Relaxed structures from a DFT study of B on Mg's site next to B on Mg's site in MgO (Fm-3m)

They can include metastable forms, forms that only their symmetry keeps from distorting, and reference structures, such as a clean host or a free molecule. Many lattices were held, and may come from another functional. Learned potentials proposed many of the starting structures, and made any amorphous part.

A supercell with the defect (2 B, 37 Mg and 39 O atoms, charge -1, net moment 1 μB), relaxed in r2SCAN:
78
Lattice="-6.3057 4.2038 -6.3057 4.2038 6.3057 -6.3057 6.3057 -4.2038 -6.3057" pbc="T T T"
O 4.185 6.291 -16.799
O 2.232 2.391 -14.714
B 3.655 2.643 -14.714
O 4.071 4.1 -14.714
Mg 6.267 4.163 -14.714
Mg 1.996 4.352 -14.714
O 2.121 6.333 -14.714
O 0.033 6.297 -12.659
Mg 0.014 8.49 -12.687
O 0.033 2.098 -12.632
Mg 2.171 2.058 -12.582
O 8.369 2.114 -12.615
Mg 0.005 4.187 -12.614
O 2.108 4.22 -12.591
O 6.268 4.164 -12.648
Mg 2.106 6.324 -12.593
O 4.185 6.291 -12.629
Mg 6.248 2.09 -12.517
Mg 4.192 4.161 -12.52
O 4.206 2.107 -12.295
O -2.1 6.311 -10.828
Mg -0.058 6.294 -10.605
Mg -2.113 8.365 -10.602
Mg 2.091 -0.013 -10.48
Mg 6.311 -0.016 -10.508
O 8.414 0.016 -10.531
O -2.093 2.136 -10.509
Mg 0.001 2.102 -10.528
O 6.339 2.093 -10.464
Mg 8.412 2.12 -10.53
O 0.014 4.198 -10.533
Mg 2.116 4.22 -10.509
Mg -2.142 4.264 -10.546
O 4.216 4.251 -10.457
O 2.063 6.318 -10.507
O -0.038 8.368 -10.474
O 4.213 -0.048 -10.446
O 2.075 2.114 -10.446
Mg 4.21 2.105 -10.388
Mg 6.32 4.286 -10.435
O 4.147 -2.14 -8.408
Mg 6.356 -2.148 -8.408
Mg 4.207 -0.054 -8.408
Mg -0.031 0.037 -8.408
O 2.052 -0.048 -8.408
O 6.297 -0.013 -8.408
O -0.008 2.086 -8.408
Mg 2.111 2.089 -8.408
O 4.194 2.076 -8.408
Mg 6.309 2.12 -8.408
Mg -2.146 2.157 -8.409
Mg 0.145 4.086 -8.408
O 6.335 4.112 -8.408
O 2.124 4.208 -8.408
O -1.814 4.325 -8.408
Mg 4.288 4.321 -8.408
B -1.557 5.749 -8.408
O -0.101 6.162 -8.408
Mg 2.116 6.298 -8.408
O 4.097 6.353 -8.408
O 4.213 -0.047 -6.371
O 2.075 2.114 -6.37
Mg 4.21 2.105 -6.429
Mg -6.22 4.224 -6.374
O 4.216 4.251 -6.36
Mg 4.189 -2.117 -6.318
Mg 2.091 -0.013 -6.336
O -2.093 2.136 -6.308
Mg 0.001 2.102 -6.289
O 0.014 4.198 -6.283
Mg 2.116 4.22 -6.307
Mg -2.143 4.264 -6.271
O -4.178 4.222 -6.164
O 2.128 0.018 -4.346
Mg -2.117 2.087 -4.193
O 0.034 2.098 -4.184
Mg 2.171 2.058 -4.234
Mg 0.086 0.02 -4.137

A supercell with the defect (2 B, 37 Mg and 39 O atoms, charge -1, net moment 1 μB), relaxed in HSE06:
78
Lattice="-6.3057 4.2038 -6.3057 4.2038 6.3057 -6.3057 6.3057 -4.2038 -6.3057" pbc="T T T"
O 4.184 6.29 -16.798
O 2.243 2.394 -14.714
B 3.659 2.648 -14.714
O 4.07 4.091 -14.714
Mg 6.266 4.162 -14.714
Mg 1.995 4.352 -14.714
O 2.122 6.332 -14.714
O 0.034 6.296 -12.659
Mg 0.014 8.49 -12.687
O 0.034 2.097 -12.633
Mg 2.173 2.058 -12.582
O 8.368 2.115 -12.616
Mg 0.005 4.187 -12.614
O 2.109 4.22 -12.59
O 6.267 4.163 -12.649
Mg 2.107 6.323 -12.592
O 4.184 6.29 -12.629
Mg 6.247 2.09 -12.516
Mg 4.192 4.16 -12.519
O 4.205 2.107 -12.293
O -2.101 6.311 -10.829
Mg -0.059 6.293 -10.606
Mg -2.113 8.364 -10.603
Mg 2.09 -0.013 -10.48
Mg 6.311 -0.017 -10.508
O 8.414 0.016 -10.532
O -2.093 2.137 -10.508
Mg 0 2.102 -10.528
O 6.34 2.093 -10.463
Mg 8.412 2.119 -10.53
O 0.013 4.198 -10.534
Mg 2.115 4.22 -10.509
Mg -2.143 4.265 -10.546
O 4.216 4.252 -10.456
O 2.062 6.319 -10.507
O -0.039 8.367 -10.473
O 4.213 -0.049 -10.445
O 2.073 2.114 -10.445
Mg 4.21 2.104 -10.387
Mg 6.32 4.286 -10.435
O 4.145 -2.142 -8.408
Mg 6.354 -2.148 -8.408
Mg 4.206 -0.055 -8.408
Mg -0.031 0.04 -8.408
O 2.05 -0.049 -8.408
O 6.297 -0.014 -8.408
O -0.01 2.086 -8.408
Mg 2.11 2.089 -8.408
O 4.193 2.076 -8.408
Mg 6.309 2.121 -8.408
Mg -2.145 2.155 -8.408
Mg 0.145 4.085 -8.408
O 6.336 4.112 -8.408
O 2.123 4.209 -8.408
O -1.812 4.334 -8.408
Mg 4.289 4.322 -8.408
B -1.553 5.752 -8.408
O -0.11 6.161 -8.408
Mg 2.118 6.298 -8.408
O 4.098 6.354 -8.408
O 4.213 -0.049 -6.372
O 2.073 2.114 -6.372
Mg 4.209 2.104 -6.429
Mg -6.219 4.224 -6.373
O 4.216 4.252 -6.361
Mg 4.188 -2.117 -6.318
Mg 2.09 -0.013 -6.336
O -2.093 2.137 -6.308
Mg 0 2.102 -6.288
O 0.013 4.198 -6.282
Mg 2.115 4.22 -6.308
Mg -2.143 4.265 -6.271
O -4.178 4.222 -6.163
O 2.128 0.018 -4.348
Mg -2.118 2.087 -4.193
O 0.034 2.097 -4.183
Mg 2.173 2.058 -4.234
Mg 0.086 0.021 -4.137

A supercell with the defect (2 B, 37 Mg and 39 O atoms, charge -1, net moment 1 μB), relaxed in PBEsol:
78
Lattice="-6.3057 4.2038 -6.3057 4.2038 6.3057 -6.3057 6.3057 -4.2038 -6.3057" pbc="T T T"
O 4.185 6.289 -16.8
O 2.23 2.389 -14.714
B 3.654 2.649 -14.714
O 4.072 4.101 -14.714
Mg 6.267 4.162 -14.714
Mg 1.991 4.355 -14.714
O 2.119 6.337 -14.714
O 0.032 6.298 -12.656
Mg 0.013 8.488 -12.684
O 0.032 2.099 -12.632
Mg 2.169 2.058 -12.589
O 8.37 2.114 -12.616
Mg 0.003 4.189 -12.612
O 2.106 4.22 -12.594
O 6.27 4.165 -12.648
Mg 2.106 6.325 -12.593
O 4.185 6.289 -12.628
Mg 6.25 2.089 -12.523
Mg 4.192 4.162 -12.525
O 4.206 2.107 -12.308
O -2.1 6.311 -10.815
Mg -0.056 6.293 -10.599
Mg -2.114 8.366 -10.597
Mg 2.092 -0.012 -10.483
Mg 6.309 -0.015 -10.51
O 8.412 0.016 -10.528
O -2.092 2.136 -10.509
Mg 0.001 2.101 -10.528
O 6.337 2.094 -10.466
Mg 8.411 2.121 -10.529
O 0.014 4.197 -10.53
Mg 2.117 4.218 -10.511
O 4.215 4.247 -10.46
Mg -2.143 4.264 -10.538
O 2.065 6.317 -10.507
O -0.036 8.368 -10.474
O 4.213 -0.045 -10.449
O 2.076 2.114 -10.45
Mg 4.209 2.105 -10.392
Mg 6.318 4.284 -10.438
O 4.148 -2.14 -8.408
Mg 6.355 -2.147 -8.408
Mg 4.205 -0.053 -8.408
Mg -0.03 0.034 -8.408
O 2.053 -0.048 -8.408
O 6.293 -0.012 -8.408
O -0.008 2.083 -8.408
Mg 2.112 2.087 -8.408
O 4.194 2.078 -8.408
Mg 6.306 2.121 -8.408
Mg -2.146 2.16 -8.408
Mg 0.149 4.082 -8.408
O 6.335 4.116 -8.408
O 2.129 4.206 -8.408
O -1.817 4.323 -8.408
Mg 4.288 4.319 -8.408
B -1.551 5.748 -8.408
O -0.1 6.162 -8.408
Mg 2.117 6.298 -8.408
O 4.102 6.352 -8.408
O 4.213 -0.045 -6.367
O 2.076 2.113 -6.367
Mg 4.209 2.105 -6.425
Mg -6.222 4.223 -6.373
O 4.215 4.248 -6.356
Mg 4.19 -2.115 -6.317
Mg 2.092 -0.012 -6.333
O -2.092 2.136 -6.307
Mg 0.001 2.101 -6.288
O 0.014 4.197 -6.287
Mg 2.117 4.218 -6.306
Mg -2.143 4.263 -6.278
O -4.179 4.221 -6.171
O 2.127 0.018 -4.34
Mg -2.115 2.088 -4.194
O 0.032 2.099 -4.185
Mg 2.169 2.058 -4.227
Mg 0.084 0.019 -4.138

A supercell with the defect (2 B, 37 Mg and 39 O atoms, charge -1, net moment 1 μB), relaxed in RPBE:
78
Lattice="-6.3057 4.2038 -6.3057 4.2038 6.3057 -6.3057 6.3057 -4.2038 -6.3057" pbc="T T T"
O 4.186 6.287 -16.802
O 2.226 2.374 -14.714
B 3.653 2.644 -14.714
O 4.075 4.103 -14.714
Mg 6.267 4.161 -14.714
Mg 1.99 4.351 -14.714
O 2.119 6.338 -14.714
O 0.032 6.301 -12.655
Mg 0.013 8.487 -12.683
O 0.031 2.1 -12.631
Mg 2.167 2.057 -12.595
O 8.373 2.113 -12.617
Mg 0.002 4.191 -12.611
O 2.105 4.219 -12.596
O 6.271 4.166 -12.646
Mg 2.106 6.325 -12.593
O 4.186 6.287 -12.626
Mg 6.251 2.089 -12.527
Mg 4.192 4.162 -12.529
O 4.206 2.108 -12.313
O -2.1 6.312 -10.809
Mg -0.055 6.293 -10.595
Mg -2.114 8.366 -10.594
Mg 2.093 -0.012 -10.488
O 4.212 -0.043 -10.452
Mg 6.307 -0.013 -10.511
O 8.41 0.015 -10.526
O -2.091 2.136 -10.509
Mg 0.001 2.1 -10.529
O 2.076 2.112 -10.453
O 6.337 2.097 -10.467
Mg 8.412 2.122 -10.529
O 0.013 4.197 -10.528
Mg 2.118 4.217 -10.511
O 4.214 4.246 -10.462
Mg -2.144 4.263 -10.533
O 2.067 6.317 -10.506
O -0.034 8.37 -10.476
Mg 4.209 2.106 -10.395
Mg 6.318 4.283 -10.439
O 4.151 -2.14 -8.408
Mg 6.355 -2.147 -8.408
Mg 4.203 -0.051 -8.408
Mg -0.029 0.032 -8.408
O 2.054 -0.048 -8.408
O 6.291 -0.011 -8.408
O -0.009 2.082 -8.408
Mg 2.111 2.086 -8.408
O 4.194 2.081 -8.408
Mg 6.307 2.124 -8.408
Mg -2.147 2.162 -8.408
Mg 0.146 4.084 -8.408
O 6.336 4.127 -8.408
O 2.131 4.206 -8.408
O -1.831 4.321 -8.408
Mg 4.29 4.317 -8.408
B -1.557 5.749 -8.408
O -0.098 6.167 -8.408
Mg 2.122 6.297 -8.408
O 4.115 6.352 -8.408
O 4.212 -0.043 -6.364
O 2.076 2.112 -6.364
Mg 4.209 2.106 -6.422
Mg -6.222 4.222 -6.373
O 4.214 4.246 -6.355
Mg 4.192 -2.114 -6.316
Mg 2.093 -0.012 -6.328
O -2.091 2.136 -6.307
Mg 0.001 2.1 -6.288
O 0.013 4.197 -6.289
Mg 2.118 4.217 -6.305
Mg -2.144 4.263 -6.283
O -4.179 4.221 -6.185
O 2.127 0.018 -4.326
Mg -2.113 2.089 -4.195
O 0.031 2.1 -4.185
Mg 2.167 2.057 -4.222
Mg 0.083 0.018 -4.138
